Computed values

According to PBE0, a vacancy of Sn next to interstitial H in rutile SnO2 in P42/mnm (remark: the host may rearrange around v_Sn–H_i(0); v_Sn–H_i can rearrange into a lower defect; the host may rearrange around v_Sn(-1); v_Sn can rearrange into a lower defect) has an association energy for (V_Sn-H_i)^0 formed from V_Sn^-1 + H_i^+1 (> 0 is attractive) of 2.32 eV. According to DFT-r2SCAN, a dilute Sc dopant in CuAu-type NiPt (remark: it replaces Ni) has a solution energy at the solubility limit of 1.08 eV and a solute relaxation volume of 7.7 Å³ per solute atom. At the r2SCAN+rVV10 level, the (001) surface of Ba2CaSnS4 in P2/m (ending in half a plane of BaSn over S, from the bulk band edges) shows a valence band maximum below the vacuum level of 2.9 eV. At the DFT-HSE06 level, the hydrogen interstitial (H_i) in O5V2 in Cmcm, no. 63 (remark: further charges may be stable) shows a (+1/0) level relative to the valence band maximum of 2.87 eV and a (+1/0) level's depth below the conduction band minimum of 0.83 eV. At the DFT-HSE06 level, Lu2O4Sr(100) in Pnma, no. 62 (terminated by half a plane of Sr over O, from the bulk band edges) shows a valence band maximum below the vacuum level of 4.2 eV. According to DFT-r2SCAN, the (0001) surface of SrPdCuAl in R3m (ending in Sr over Pd) has an electron work function of 3.0 eV. At the DFT-HSE06 level, BaH8Mg2Os(101) in P4_2/mmc, no. 131 (terminated by half a plane of H over H, from the bulk band edges) shows a valence band maximum below the vacuum level of 5.8 eV. At the r2SCAN with HSE06 band edges level, interstitial O in CaSc2O4 in Fd-3m (in the growth that favours it most) shows a defect formation enthalpy with the Fermi energy at midgap of 1.86 eV. According to DFT-HSE06, a defect pair of the fluorine interstitial and magnesium at the hafnium position (F_i–Mg_Hf) in monoclinic HfO2 in P2_1/c, no. 14 (remark: Mg_Hf–F_i can rearrange into a lower defect; shallow levels aren't counted) has a lowest stable charge state q_min of -3 e. According to DFT-r2SCAN, N2O3Zr3(010) in Cm, no. 8 (terminated by N2O3Zr3 over N2O3Zr3, from the bulk band edges) has a valence band maximum below the vacuum level of 5.3 eV. At the r2SCAN+rVV10 level, the (101) surface of CuHg2GaSe4 in I-42m (ending in half a plane of Cu over Se) shows an isotropic part of the surface stress tensor (positive for tension) of 0.0 N/m. According to DFT-r2SCAN, BaMn4O8(001) in I4/m, no. 87 (terminated by BaMn4O8 over BaMn4O8) has a surface relaxation Δz of the outer Ba atoms (relative to the slab center, outward positive) of 0.12 Å and a surface relaxation Δz of the outer Mn atoms (relative to the slab center, outward positive) of -0.26 Å. According to r2SCAN with HSE06 band edges, an oxygen vacancy (V_O) in Mg3O6Te in R3, no. 146 (9b lattice site, (x, y, z) = (0.05, 0.37, 0.28), growth limit where this defect forms most easily) (remark: further charges may be stable) has a defect formation energy at the valence band maximum (q = +2) of -2.75 eV, a defect formation energy at the valence band maximum (q = +1) of -0.38 eV and a defect formation energy at the valence band maximum (q = 0) of 2.45 eV. According to DFT-r2SCAN, BiO3Sc(010) in C2/m, no. 12 (terminated by BiO3Sc over BiO3Sc, from the bulk band edges) has a conduction band minimum below the vacuum level of 2.3 eV. According to DFT-HSE06, C32H28MnO10 in P-1, no. 2 has a computed monolayer energy gap of 2.58 eV. At the DFT-HSE06 level, half-Heusler NiSbTb(100) (terminated by TbSb over Ni, from the bulk band edges) (remark: 4f levels left out) shows a conduction band minimum below the vacuum level of 3.0 eV.